Simulation summary

crystal, system, theory, remark, ⁶⁷Zn quadrupolar coupling constant C_Q [MHz]
amorphous InGaZnO4 of low density (5.53 g/cm³), "Zn atom (bonded to 4 O and 1 H; to 4 O without the defect; 1.79 Å from the defect) at an O vacancy holding one H (charge +1; as H on metal; the missing O was bonded to 1 Ga and 2 Zn; nearest metals Ga at 1.7 Å, Zn at 1.8 Å, Zn at 2.4 Å, Zn at 3.3 Å and Zn at 3.4 Å)", LAK on r2SCAN geometries, such values missed their lab check; a learned potential made the glass, -11.0